Calculated properties

P63/mmc Co(0001) on Fm-3m SrF2(111) | r2SCAN+rVV10 (remark: this method failed a lab check: work of separation) | work of separation 0.75 J/m²
film of F4̄3m aluminum phosphide (100) on F4̄3m cadmium sulfide (110) | r2SCAN+rVV10 | work of separation 1.23 J/m² | shortest distance across 2.15 Å | interface dipole 1.17 eV
Ibam SiS2(010) on Pca21 Bi2MoO6(110) | r2SCAN+rVV10 | work of separation 0.25 J/m² | shortest distance across 3.07 Å | interface dipole -0.18 eV
film of P6₃/mmc Pm(0001) on P6₃/mmc InGaO₃(0001) | r2SCAN+rVV10 (remark: this method failed a lab check: work of separation) | work of separation 3.92 J/m²
film of Pm3̄n tungsten(100) on P6₃/mmc Ti₂AlN(0001) | r2SCAN+rVV10 | work of separation 5.62 J/m² | shortest distance across 2.70 Å | contact potential 0.23 eV
film of I4₁/amd tin(100) on F4̄3m zinc selenide (110) | r2SCAN+rVV10 (remark: this method failed a lab check: work of separation) | work of separation 0.41 J/m²
film of P2₁/c lanthanum disilicate (001) on P4₂/mnm manganese dioxide (101) | r2SCAN+rVV10 | work of separation 1.56 J/m² | shortest distance across 1.86 Å | interface dipole -1.01 eV
Ru(0001) on WC-ended W2C(110) (ζ-Fe2N structure) | r2SCAN+rVV10 (remark: this method failed its lab check) | work of separation 4.92 J/m² | work of adhesion (at most twice the metal's surface energy) 4.92 J/m² | contact angle 59 degrees